Calculated properties

With PBEsol ΔSCF on r²SCAN+rVV10 geometries, we obtain for a surface Ga atom (bonded to 3 N, and to W of the adsorbate; level with the adsorbate-free surface's top heavy atom) beside intact adsorbed W(CO)6 on bare GaN(10-10) (coverage 1.01 per nm²) (remark: its lab check passed, but had no case like this; its calibration, in a metal, may not carry over; at best metastable, as a reacted form is lower) a core-level Ga 2p3/2 binding energy (from the vacuum level of the adsorbate-free surface, calibrated to one measured line) of 1122.40 eV.

Calculations on an In atom (with a share of the trapped electrons; neighbours O at 2.09, 2.20, 2.20 and 2.46 Å; nearest metal In at 3.13 Å; 1.71 Å from the defect) at an O vacancy (charge 0; the missing O was bonded to 3 In and 1 Zn; nearest metals In at 1.7 Å, In at 2.2 Å, Zn at 2.3 Å, In at 2.7 Å and Zn at 3.4 Å) in indium zinc oxide (amorphous, 2 In per 1 Zn) with r²SCAN (remark: not checked against measurements; a learned potential made the glass; it may ionize in a larger cell; with the core hole its sign may differ) yield an initial-state In 1s binding-energy shift (relative to its element's mean in the defect-free film) of 0.11 eV and an initial-state In 1s binding-energy shift (relative to the same atom without the defect) of 0.17 eV.